Simulation summary

- diamond cubic Si, N_i-C_i pair, Cs-symmetric defect, net charge -1: DFT-r2SCAN average N–Si bond length (3 bonds of the defect N, 64-site supercell, single k-point) 1.742 angstrom, average C–Si bond length (3 bonds of the defect C, 64-site supercell, single k-point) 1.777 angstrom, total magnetic moment (spin contribution) 0 μB
- trisilylamine adsorbed on fluorinated α-Al2O3(0001), with 15.3 bridging F per nm², molecularly adsorbed at 0.73 per nm²: RPBE-D3//r²SCAN+rVV10 (remark: not checked against measurements) adsorption energy E_ads (negative = exothermic) -0.42 eV
- surface reaction CH3C(CH3)C(CH3)CH3_ads → CH3C(CH2)C(CH3)CH3_ads + H_ads on single-crystal Ru(0001): harmonic transition-state theory on RPBE//rev-vdW-DF2 (remark: the reactant is unbound in this method, so this means little) log10 of the forward rate constant in s⁻¹ at 200 °C 9.7, log10 of the forward rate constant in s⁻¹ at 300 °C 10.1, log10 of the forward rate constant in s⁻¹ at 400 °C 10.5
- a-Si3N4 with 4.3 NH2/nm² and 4.3 NH/nm², MoO2Cl2 adsorbed on a full inhibitor layer of methanesulfonic acid (bound by MeSO3H + NH2* → CH3SO3* + NH3; 3.4 per nm²), surface cell area 1.16 nm²: rev-vdW-DF2//r²SCAN+rVV10 (remark: not checked against measurements; one patch of a glass that a learned potential made; the slab has a lower form) non-dissociative adsorption energy (negative if bound) -0.58 eV
- electron-induced heterolytic dissociation CF3COOH → CF3⁻ + HOCO⁺ in the gas phase, parent molecule: trifluoroacetic acid: PBE0-D3(BJ)//ωB97X-D3(BJ) (remark: not checked against measurements) thermodynamic energy threshold E_thr at 0 K 10.30 eV
- Na on In's site in free-standing monolayer InSe: dielectric-dependent range-separated hybrid r²SCAN (remark: the same atoms are lower as another defect; one charge is never the lowest in HSE06 (negative U); such values missed their lab check) E(+1/+2) - E_VBM 0.60 eV, E_CBM - E(+1/+2) 2.58 eV, ε(+2/+1) vs. vacuum -6.35 eV
- AlMe3 adsorbed on GaN(0001), with three F for every four top Ga atoms, molecularly adsorbed at 0.95 per nm²: rev-vdW-DF2//r²SCAN+rVV10 (remark: not checked against measurements; the slab has an unscreened polarization field; at best metastable, as a reacted form is lower in r2SCAN+rVV10; a bond of the surface opens) E_ads (vs. ½ Al2Me6) -2.52 eV
- InGaZnO4 in the amorphous state, O atom (bonded to 3 Ga; 2.75 Å from the defect) at interstitial H (charge -1; as a hydroxyl; nearest metals Zn at 2.1 Å, Ga at 2.4 Å, In at 2.5 Å, Zn at 2.6 Å and Zn at 2.7 Å): LAK on r²SCAN geometries (remark: such values missed their lab check; a learned potential made the glass; metals trap two of the electrons, and in HSE06 such forms are almost never as stable as charge +1; includes a lasting rearrangement of the glass) C_Q (e²qQ/h) of ¹⁷O 4.16 MHz
- polar HfO2 (Pca2_1, No. 29) with 12.5% La occupancy of the cation positions, the dopants grouped on adjoining sites and 3.12% of the O positions left empty to compensate, fully relaxed (zero stress), Hf28La4O62 supercell, single ferroelectric domain, Voigt axes 1 ∥ long lattice vector and 3 ∥ P counted from fluorite: DFT (LDA) (remark: not checked against measurements; the polar phase is strongly distorted; uncertain, as one strain is very soft; functionals disagree widely) piezoelectric coefficient d33 -0.5 pm/V
- gas-phase dissociative ionization e⁻ + SnCl3(NHMe) → SnCl3⁺ + NHMe + 2 e⁻: B2GP-PLYP-D3(BJ)//ωB97X-D3(BJ) (remark: not checked against measurements) thermodynamic energy threshold E_thr at 0 K 11.42 eV
- α-cristobalite SiO2(101) surface with 4.9 single silanol groups/nm², reaction O-TaCl4* + H → O-TaCl3* + HCl (ligand's removal by a hydrogen atom; following O-H* + TaCl5 → O-TaCl4* + HCl; the grafted Ta is bonded to one O and one OH of the surface), cell area 1.63 nm²: r²SCAN+rVV10 (remark: no other adsorption site was searched) ZPE contribution to the adsorption energy of the intact reactant 0.02 eV
- an adatom of H on the Se face on free-standing monolayer MoSSe (Janus 2H): dielectric-dependent range-separated hybrid r²SCAN q at EF = E_VBM + Eg/2 0.00 e, highest accessible stable charge state q 1 e, most negative stable charge state -1 e